According to r2SCAN+U, InCoBaO4 in I4/mcm has a volume per atom of 17.6 A^3/atom.

At the r2SCAN level, SnGe5Si in Cc shows a magnetic moment per atom of 0.00 Bohr magnetons per atom.

According to r2SCAN+rVV10, MoNSeO7 in P-1 has a volume per atom of 13.1 A^3/atom.

At the r2SCAN level, the (131) surface plane of Ni2FeV3Si3 in Amm2 shows a specific surface energy of 2.23 J/m2.

At the HSE06+D3 level, CrGa3Te6 in P21/m shows a largest local moment of 3.25 Bohr magnetons and a volume magnetization μ_0M of 0.12 T.

At the r2SCAN level, AgBaTe2 in P21/c shows a volume per atom of 32.5 A^3/atom.

According to PBEsol+DMFT at 600 K with a fixed double counting, MnSi2 in I4/mmm has a magnetic-ion character at the poorer band edge in DMFT, set to 0 if gapless or if a wide band determines the gap of 0.00 % and a site-averaged persistent magnetic moment μ_Mn in DMFT of 0.87 Bohr magnetons.

According to r2SCAN+rVV10, the (111) surface of Ti2CrCoAs2 in P21/m has a specific surface energy of 2.00 J/m2.

At the r2SCAN level, Sr3SnOSe4 in Pmc21 shows a volume per atom of 27.2 A^3/atom.

According to r2SCAN, Al3O4 in C2/m has a magnetic moment per atom of 0.00 Bohr magnetons per atom.

According to r2SCAN, ordered Sn0.6Ge0.4 in P-3 has a magnetic moment per atom of 0.00 Bohr magnetons per atom.

According to r2SCAN+U, Mg4MnV3(PO4)4(OH)F3 in P1 has a volume per atom of 12.2 A^3/atom.

According to r2SCAN+rVV10, Al2GeTe in I-42d has a compression modulus of 57 GPa.

At the r2SCAN+rVV10 level, HfPtTeSe6 in P21/m shows a heat of formation of -0.61 eV atom⁻¹.

According to r2SCAN, CdHf3B4 in R-3m has a volume per atom of 12.8 A^3/atom.

According to r2SCAN+rVV10, In2Co3P4 in Pmc21 has a magnetic moment per atom of 0.00 Bohr magnetons per atom.

At the r2SCAN level, FeGa2Sn in C2/m shows a volume per atom of 20.7 A^3/atom.

According to r2SCAN, AuBiCeCaO6 in Pm has a modulus of rigidity of 36 GPa and a tensile modulus of 95 GPa.

At the r2SCAN level, TaTi2N2 in R-3m shows a volume per atom of 11.7 A^3/atom.

According to r2SCAN, the (101) surface of VPd2 in Immm has a specific surface energy of 1.78 J/m2.

At the r2SCAN level, V2C in P-3m1 shows a modulus of rigidity of 102 GPa and a tensile modulus of 267 GPa.

At the r2SCAN level, Zn3Pd4Co in I4/mmm (remark: the magnetic order is undecided) shows a largest local moment of 2.10 Bohr magnetons, a volume magnetization μ_0M of 0.24 T, an absolute value of the spin polarization at E_F of 26 % and a FM stabilisation energy against the most favourable competing order of 2 meV per magnetic atom.

According to r2SCAN+U, K2LaTi2OsO9 in P-3m1 has a modulus of rigidity of 113 GPa and a tensile modulus of 284 GPa.

At the r2SCAN+rVV10 level, AgSbSe in Pnma shows a compression modulus of 47 GPa.